Simulation summary

## K$_2$BaMoWO$_8$ (R3m)
hybrid DFT (HSE06) results
remark: doubtful: the cell and its end members may not have kept one structure
formation energy referenced to the R$\bar{3}$m phases of K$_2$BaMo$_2$O$_8$ and K$_2$BaW$_2$O$_8$: 0.122 meV per atom